DFT results

Formula & Symmetry & Case & Method & Remark & Result \\
\hline
surface reaction CCN_ads → C2_ads + N_ads on CoAl(110), Al/Co termination & - & - & harmonic transition-state theory on r2SCAN+rVV10//rev-vdW-DF2 & the same calculation in rev-vdW-DF2 missed its lab check on barriers; the program warned about an electronic state; the slab's lower magnetic state isn't used & lg(k_rev/s⁻¹) at 300 °C, site-normalised, unit coverages -4.0 \\
bare Ru(0001) & - & bis(ethylcyclopentadienyl)ruthenium adsorbed on a full inhibitor layer of CF3COOH (bound by CF3COOH → C2O2F3* + ½ H2; 6.3 per nm²), 1.57 nm² cell & optB88-vdW//r2SCAN+rVV10 & not checked against measurements & non-dissociative adsorption energy (negative if bound) -1.08 eV \\
SiH4 adsorbed on Si-terminated hexagonal MoSi2(10-11) & - & - & optB88-vdW//rev-vdW-DF2 & the same calculation in rev-vdW-DF2 missed its lab check on binding energies & adsorption free energy in the harmonic approximation at 200 °C and 10 Pa 0.63 eV; adsorption free energy in the harmonic approximation at 300 °C and 10 Pa 0.80 eV; adsorption free energy in the harmonic approximation at 400 °C and 10 Pa 0.97 eV \\
zinc-blende AlP & F-43m & Ge on P's site & G0W0@r2SCAN + r2SCAN relaxation energies & not converged with the cell's size; not checked against measurements & (0/-) level relative to the valence band maximum 1.02 eV \\
the gas-phase ligand exchange Ir(acac)(cod) + Si2H6 → IrH(cod) + CH3C(O)CHC(CH3)OSiH2SiH3 & - & acac: acetylacetonate, cod: 1,5-cyclooctadiene & r2SCAN-D4//ωB97X-D3(BJ) & not checked against measurements & ΔH_TS (298 K, singlet, step 2 of 2, vs. separated reactants) 71.3 kJ mol⁻¹ \\
the gas-phase reaction AlMe2Cl + HF → AlMe2F + HCl & - & - & ωB97M-V//PBE0-D3(BJ) & - & heat of reaction at 298 K (ΔH, negative if exothermic) -22.7 kJ mol⁻¹; ΔG (298 K, 1 bar) -25 kJ mol⁻¹; ΔG (500 K, 1 bar) -27 kJ mol⁻¹; ΔG (700 K, 1 bar) -29 kJ mol⁻¹ \\
amorphous HfO2 with 6.7 OH per nm² & - & reaction O-H* + Hf(MeCp)2Me(OMe) → O-Hf(MeCp)2(OMe)* + CH4 (Hf(MeCp)2Me(OMe) = methoxo(methyl)bis(methylcyclopentadienyl)hafnium) at a full inhibitor layer of acetic acid (bound by AcOH + OH* → C2H3O2* + H2O; 6.7 per nm²), less one molecule per cell,, 1.19 nm² cell, gas at 10 Pa & transition-state theory on rev-vdW-DF2//r2SCAN+rVV10 & not checked against measurements; a lower path may exist; a spectator ligand has slipped on or left its metal; a surface atom is drawn up, over an unknown barrier; an unconfirmed saddle; one patch of a glass that a learned potential made; with estimated vibrations & log10 of the net rate per site in s⁻¹ at 150 °C, ignoring competing reactions -18.7; log10 of the net rate per site in s⁻¹ at 250 °C, ignoring competing reactions -16.1; log10 of the net rate per site in s⁻¹ at 350 °C, ignoring competing reactions -14.3 \\
α-cristobalite SiO2(101) with 4.9 single silanols per nm² & - & C atom (in C3H7Cl2Si; bonded to 3 H and C) of the adsorbed product of the step O-H* + Si(nPr)Cl3 → O-Si(nPr)Cl2* + HCl, coverage 0.61 per nm² & PBEsol ΔSCF on r2SCAN+rVV10 geometries & its lab check passed, but had no case like this; the product may have lower forms & C 1s XPS binding energy referred to the vacuum level of the surface before adsorption and calibrated to a single measured peak 290.14 eV \\
wurtzite GaN co-doped with Zn (4.17% of cation sites) and Zr (4.17% of cation sites) & - & zero stress, one Ga44Zn2Zr2N48 special quasirandom structure (SQS) & r²SCAN & not checked against measurements & open-circuit LA velocity along c, v_L^D 7.85 km s⁻¹ \\
amorphous-state AlOF & - & ligand transfer F* + Hacac → acac* + HF, which hands acac to a top Al atom (originally bonded to 4 F and 2 O), A = 1.39 nm² per surface cell & r2SCAN+rVV10 & not checked against measurements; one site of one small amorphous model; other bonds change too; the product has a lower form; the starting site has a lower form & overall reaction energy, separated reactants to separated products 0.22 eV \\
reaction TiBr4* + SiCl3* → TiBr3* + SiBrCl3* on Si-terminated TiSi(210) (axes b < c < a) & - & - & harmonic transition-state theory on r2SCAN+rVV10//rev-vdW-DF2 & the same calculation in rev-vdW-DF2 missed its lab check on barriers; close to its periodic image, so may depend on the cell's size; a lower path, on which other bonds change too, may exist; the barrier may be too low, as DFT didn't follow the whole path & log10 of the forward rate constant in s⁻¹ at 200 °C, per site at unit coverages -6.4; log10 of the forward rate constant in s⁻¹ at 300 °C, per site at unit coverages -3.2; log10 of the forward rate constant in s⁻¹ at 400 °C, per site at unit coverages -0.9; lg(k_rev/s⁻¹) at 300 °C, site-normalised, unit coverages 7.7 \\
glassy InGaZnO4 & - & Zn atom (neighbours O at 1.92, 1.93 and 2.02 Å; H at 1.87 Å; nearest metal Ga at 2.93 Å; 1.87 Å from the defect) at an O vacancy holding one H (charge +1; as H on metal; the missing O was bonded to 2 In and 2 Zn; nearest metals Zn at 1.9 Å, In at 2.0 Å, In at 2.4 Å, Zn at 2.5 Å and Zn at 3.8 Å) & HSE06 on r2SCAN geometries & such values missed their lab check; a learned potential made the glass; the sign means little, as η is near 1 & electric quadrupole interaction constant C_Q(⁶⁷Zn) -28.7 MHz; electric field gradient asymmetry parameter 0.92 \\
FeSi-type CoSi & - & rhenium incorporated on the cobalt sublattice & r²SCAN & not checked against measurements & lowest eigenvalue of the elastic dipole tensor (positive for lattice expansion) 14.3 eV; middle principal value of the elastic dipole tensor P_ij (positive = expands the crystal) 14.3 eV; maximum eigenvalue of the elastic dipole tensor P_ij (positive = expansive) 15.5 eV \\
ZrO2 & P42/nmc & tetragonal structure, in shear on (010) along [100], other stresses relaxed & r²SCAN & past the first instability in r2SCAN & stored elastic energy under 10.5% shear deformation 64.7 meV atom⁻¹; stored elastic energy under 14% shear deformation 112.6 meV atom⁻¹; stored elastic energy under 17.5% shear deformation 171.7 meV atom⁻¹; stored elastic energy under 19.5% shear deformation 208.8 meV atom⁻¹; stored elastic energy under 21% shear deformation 238.4 meV atom⁻¹; stored elastic energy under 21.9% shear deformation 255.7 meV atom⁻¹ \\
amorphous Al2O3 sandwiched between Mo(110) electrodes with 6.2 additional O atoms/nm² & - & O atom (bonded to 3 Al at 1.73 to 1.95 Å; 3.4 Å into the amorphous Al2O3 from the electrode's outer plane) in a stack & LAK ΔSCF on r2SCAN geometries & atoms' shifts narrowly missed their lab check; one small model of the interface; the stack has a lower, rebuilt form; the oxide's binding energies are probably too high & Fermi-level-referenced O 1s binding energy (calibrated with one measured line) 531.53 eV \\
the reaction Ni(tmeda)Cl2(g) + 5/4 Si2H6(g) → NiSi2(s) + tmeda(g) + 1/2 SiCl4(g) + 15/4 H2(g) & - & tmeda: tetramethylethylenediamine & optB88-vdW//rev-vdW-DF2 & this method missed its lab check, putting depositions too far uphill & reaction energy from total electronic energies -2.07 eV; free energy change of the reaction at 200 °C, 1 bar of each gas -3.91 eV; free energy change of the reaction at 300 °C, 1 bar of each gas -4.25 eV; free energy change of the reaction at 400 °C, 1 bar of each gas -4.58 eV \\
reaction CH3OH* → CH3* + OH* on Rh(111) precovered with 1.9 acac per nm² & - & 1.57 nm² cell, acac: acetylacetonate & r2SCAN+rVV10//rev-vdW-DF2 & the same calculation in rev-vdW-DF2 missed its lab check on clean surfaces' barriers; the slab's lower magnetic state isn't used; the clean surface's cell may differ in width & ΔΔE_TS (covered − clean, each vs. gas phase) -0.31 eV \\
Al3Nb & No. 139 & (112)-oriented surface, axes: 3.8 × 3.8 × 8.6 Å & rev-vdW-DF2 & not checked against measurements & workfunction 4.5 eV \\
non-crystalline In–Ga–Zn oxide with [In]:[Ga]:[Zn] = 3:1:2 & - & In atom (neighbours O at 2.14, 2.15, 2.20, 2.25 and 2.26 Å; H at 1.78 Å; nearest metal Zn at 3.00 Å; 1.78 Å from the defect) at interstitial H (charge -1; as H on metal; nearest metals In at 1.8 Å, Ga at 2.2 Å, Zn at 2.3 Å, In at 3.1 Å and In at 3.3 Å) & r²SCAN & not checked against measurements; a learned potential made the glass; usually not the lowest form at this charge; without the cell's charged background, about 0.2 eV higher per unit of positive charge; with the core hole its sign may differ & initial-state chemical shift of the In 1s binding energy from its mean in the defect-free film -0.34 eV; initial-state In 1s core-level shift (CLS) from the same atom's binding energy in the pristine structure -0.49 eV \\
otherwise H-covered Ge(001)-2×1, with its top layer of Si & - & band of the Si-Cl stretch of Cl bonded to Si (one mode per cell) at the reacting site before the step Cl* + H* → HCl(g) (with both atoms from the first of two neighbouring top atoms that aren't dimerised (SiH-Cl and SiH-H); each site atom also has an outer H), 2.6 nm² cell & r2SCAN+rVV10 & - & harm. freq. 528 cm⁻¹; harmonic frequency of the deuterated isotopologue (D replacing H) 518 cm⁻¹ \\
N dangling bond (backed by three Ga) near the interface of Al2O3 on GaN(0001) & - & 1.0 Å into the GaN from interface 2, the N face, (000-1), of GaN against Al2O3, total charge 0, reaction: N• + H2 → N-H + H & HSE & one path at one site in one model; not checked against measurements & reverse activation energy 0.55 eV \\
gas-phase dissociation SbHMe2 → SbMe2 + H & - & - & r2SCAN-D4//ωB97X-D3(BJ) & not checked against measurements & BDE at 0 K 2.73 eV \\
α-Al2O3 & R-3c & C on Al's site next to a vacancy of Al, charge +2, spin 2, about C1 symmetry, nucleus: Al with 6 O at 1.89 to 1.94 Å, part of the defect, 3.69 Å from the atom with the most spin & HSE & the ground state is unsure; the isotropic part lacks core polarization & principal ²⁷Al hyperfine coupling of smallest magnitude 0.20 MHz; intermediate-magnitude principal value of the ²⁷Al hyperfine tensor -0.34 MHz; largest-magnitude principal component of A(²⁷Al) -0.39 MHz \\
otherwise H-passivated (110) surface of Si & - & band of the antisymmetric Si-H stretch of SiH3 bonded to Si (2 modes per cell) at the reacting site before the step Si2H5* → SiH* + SiH4(g) (at two bonded surface atoms (Si-Si2H5 and Si-H)), A_cell = 1.3 nm² & rev-vdW-DF2 & not checked against measurements & IR intensity per cell from the dynamic dipole normal to the surface 44 km/mol \\
CaAl4 & No. 139 & exactly stoichiometric & PBEsol + transition-state theory with r2SCAN vibrations & the same calculation in r2SCAN missed its lab check on diffusion in compounds; a lower path may exist & activation energy for net-transport (non-tracer) diffusion of whole formula units along the c axis at 300 °C 4.32 eV; log10[D_f.u. (cm² s⁻¹)] for net mass transport, not tracer diffusion, at 100 °C, ∥ c -53.8; log10[D_f.u. (cm² s⁻¹)] for net mass transport, not tracer diffusion, at 300 °C, ∥ c -33.4; log10[D_f.u. (cm² s⁻¹)] for net mass transport, not tracer diffusion, at 400 °C, ∥ c -27.8 \\
reaction ZnCl2(g) + Si2H6(g) → Zn(SiH3)Cl(g) + SiH3Cl(g) & - & - & PW6B95-D3(BJ)//ωB97X-D3(BJ) & not checked against measurements & enthalpy of activation at 298 K (singlet pathway, from separated reactants) 104.7 kJ mol⁻¹ \\
electron-attachment-induced fragmentation of vapor-phase CF3CH2 into CF3CH⁻ and neutral H & - & parent molecule: 2,2,2-trifluoroethyl radical & r2SCAN-D4//ωB97X-D3(BJ) & not checked against measurements & 0 K thermochemical threshold energy 2.78 eV \\
bcc W & - & yttrium substitutional & RPBE & the same calculation in PBEsol missed its lab check & isotropic elastic dipole (positive for lattice expansion) 13.2 eV \\
the gas-phase dissociation W(O)Me2 → WMe2 + O & - & - & ωB97M-V//ωB97X-D3(BJ) & not checked against measurements; a ground state's spin is unsure & BDE at 0 K 7.62 eV \\
wurtzite GaN & - & complex formed by a vacancy on the nitrogen sublattice and silicon incorporated on the gallium sublattice, μ_tot(q = +3) = 1 μB, μ_tot(q = +2) = 0 μB, q = +3 in a metastable atomic configuration & DD-r2SCAN + one-dimensional multiphonon theory with HSE06 coupling & one charge is never the lowest (negative U); the pair isn't bound at some charges; the repulsion is overstated; depends on where the coupling is taken; such values missed their lab check badly, and real capture can be far faster & direct NMP hole capture cross section, 300 K, charge state +2 5e-22 cm² \\
electron-induced heterolytic cleavage of gas-phase Co(OH) into the Co cation and the OH anion & - & - & CCSD(T)//ωB97X-D3(BJ) & not checked against measurements & 0 K thermochemical threshold energy 9.39 eV \\
model native oxide of W: a-WO3, 4.1 OH nm⁻² & - & reaction MoCp2H2 → MoH(C5H5)2* + H* (MoCp2H2 = bis(cyclopentadienyl)dihydridomolybdenum), slab cell with a surface area of 1.46 nm² & r2SCAN+rVV10 & an unconfirmed saddle; one patch of a glass that a learned potential made & q_B(reacting W, TS) from Bader charge analysis 2.77 e; q_B(reacting O, TS) from Bader charge analysis -0.99 e; q_B(reacting Mo, TS) from Bader charge analysis 1.49 e; q_B(reacting H, TS) from Bader charge analysis -0.29 e \\